| crystal | space group | system | method | lowest optical phonon frequency at Γ (imaginary shown as negative) [1/cm] |
|---|---|---|---|---|
| InAlSb₂ | P3m1 | +1.5% [112̄0] uniaxial strain | DFT-PBEsol | 34.77 |